First-principles data

single In-for-Al substitution 2.1 Å under the mixed Al–Ni termination of NiAl(110) by rev-vdW-DF2 -> height of In above the clean surface's top atoms -2.08 Å, displacement of In from the lattice site 0.04 Å, distance from In to the nearest Ni 2.54 Å, distance from In to the nearest Al 2.91 Å, Bader charge of In 0.20 e, largest displacement of a host atom 0.17 Å
surface reaction NH2_ads → NH_ads + H_ads on single-crystal Mo(321) by harmonic transition-state theory on optB88-vdW//rev-vdW-DF2 (remark: the same calculation in rev-vdW-DF2 missed its lab check on barriers) -> log10 of the forward rate constant in s⁻¹ (200 °C) 2.7, log10 of the forward rate constant in s⁻¹ (300 °C) 4.5, log10 of the forward rate constant in s⁻¹ (400 °C) 5.8, log10 of the backward rate constant in s⁻¹ (300 °C, per site at unit coverages) 0.1
w-Al0.67Sc0.33N:Ga with Ga at 16.7% of cation sites, (0001) film, -3% epitaxial strain, one Al24Sc16Ga8N48 SQS supercell by DFT-LDA (remark: not checked against measurements) -> lattice constant a 3.152 Å, lattice constant c 5.166 Å
amorphous SiO2 with 4.1 OH per nm², Si atom (in Cl3Si2; bonded to Si, and to 3 O of the surface) of the adsorbed product of the step O-H* + (O)2Si(SiCl3)Cl* → (O)3Si(SiCl3)* + HCl (earlier: Si2Cl6 binds at O-H and loses Cl as HCl, then the grafted group loses Cl as HCl to another O-H; SiCl3 = trichlorosilyl), coverage 0.69 per nm² by r2SCAN ΔSCF on r2SCAN+rVV10 geometries (remark: its lab check passed, but had no case like this; one small patch, and a learned potential made the glass; the surface is metastable, as it has a lower form; the product may have lower forms) -> core-level Si 2p3/2 binding energy (from the vacuum level of the adsorbate-free surface, calibrated to one measured line) 108.75 eV, core-level Si 2p3/2 binding-energy shift (relative to the substrate's own line) -0.11 eV, initial-state part of the Si 2p3/2 shift (relative to the substrate's own line) 0.32 eV, final-state (screening) part of the Si 2p3/2 shift (relative to the substrate's own line) -0.43 eV
an isolated pair of neutral Se and Sn atoms, lowest electronic state found, classical scattering by the repulsive part of the potential, by centre-of-mass energy by scalar-relativistic r2SCAN (remark: not checked against measurements) -> momentum-transfer cross section (at 100 eV) 4.76 Å², momentum-transfer cross section (at 300 eV) 3.04 Å², momentum-transfer cross section (at 1000 eV) 1.71 Å², momentum-transfer cross section (at 3000 eV) 0.893 Å²
polar orthorhombic (Pca21) Hf0.5Zr0.5O2 with Ga on 6.25% of the cation sites and compensating vacancies on 1.56% of the O sites, (111) film at +2% biaxial strain, one quasi-random Hf15Zr15Ga2O63 cell, lowest unconstrained path found for polarization reversal in 32 formula units by HSE06 on r2SCAN+rVV10 geometries -> calculated band gap (at the transition state) 5.20 eV
gas-phase negative ion formation via e⁻ + CHCl2Br → CHClBr + Cl⁻ by r2SCAN-D4//ωB97X-D3(BJ) (remark: not checked against measurements) -> thermochemical threshold energy at 0 K -0.57 eV
Ta(cyclo[CCHCHCHCH])(CO)4 adsorbed on Al-terminated Al3Ta(110) by rev-vdW-DF2 -> longest C-C bond length within the adsorbate 1.50 Å, longest C-O bond length within the adsorbate 1.35 Å
gaseous CrCp2 by ωB97M-V//PBE0-D3(BJ) (remark: a ground state's spin is unsure) -> energy of the quintet relative to the triplet 18.0 kJ/mol, energy of the broken-symmetry singlet relative to the triplet 35.6 kJ/mol
gas-phase dissociative electron attachment e⁻ + InCl2(NMe3) → InCl(NMe3)⁻ + Cl by B2GP-PLYP-D3(BJ)//ωB97X-D3(BJ) (remark: not checked against measurements) -> thermochemical threshold energy at 0 K 2.21 eV
gas-phase ion-pair formation e⁻ + AlCl(NMe3) → Al(NMe3)⁺ + Cl⁻ + e⁻ by PBE0-D3(BJ)//ωB97X-D3(BJ) (remark: not checked against measurements) -> thermochemical threshold energy at 0 K 6.27 eV
peroxide O-O bond arising from self-trapping of holes (net charge +2) in amorphous In-Ga-Zn-O with [In]:[Ga]:[Zn] = 3:2:1, localized within a few Å of an O site at the valence band maximum, originally coordinated by three In at 2.01, 2.04 and 2.11 Å by DD-PBE0 (remark: a learned potential made the glass; not checked against measurements, and a related check on crystals missed; a single hole may be bound too weakly; one site in one model) -> effective correlation energy U -0.54 eV
amorphous WO3 with 4.1 OH per nm² (a model of tungsten's native oxide), carrying the product of O-H* + MoO2Cl2 → O-MoO2Cl* + HCl, H2 adsorbed, 1.46 nm² cell by rev-vdW-DF2//r2SCAN+rVV10 (remark: not checked against measurements; one patch of a glass that a learned potential made; the precursor's own reaction is doubtful) -> molecular adsorption energy (negative if bound) -0.03 eV
4H-SiC(0001) surface with each topmost Si atom capped by one H atom, O atom (in H3O4Ru; bonded to H and Ru, and to Si of the surface; O-Ru 2.14 Å, O-surface Si 1.76 Å; one of 2 alike) of reacted RuO4 (split into ORu (on C and Si) and 3 × OH (with H from the slab, on Si)), coverage = 1.02/nm2 by r2SCAN ΔSCF on r2SCAN+rVV10 geometries (remark: not checked against measurements; other products may be lower) -> core-level O 1s binding-energy shift (relative to O bonded to Ru in gaseous RuO4) -2.34 eV, initial-state part of the O 1s shift (relative to O bonded to Ru in gaseous RuO4) -1.58 eV, final-state (screening) part of the O 1s shift (relative to O bonded to Ru in gaseous RuO4) -0.76 eV
gaseous IrBr4, name: iridium tetrabromide by CCSD(T)//ωB97X-D3(BJ) (remark: not checked against measurements; a ground state's spin is unsure) -> vertical ionization energy 8.90 eV, adiabatic ionization energy 8.70 eV, vertical electron affinity 3.37 eV, adiabatic electron affinity 4.44 eV
added oxygen atom in amorphous WN, mean over cells, most stable site half filled in equilibrium with ideal triplet O2 gas by RPBE on rescaled r2SCAN geometries (remark: not checked against measurements; the glass itself settled at a site, which makes this unsure; a learned potential made the glass) -> log10 of the gas pressure in bar (25 °C) -57.0, log10 of the gas pressure in bar (100 °C) -43.5, log10 of the gas pressure in bar (400 °C) -19.8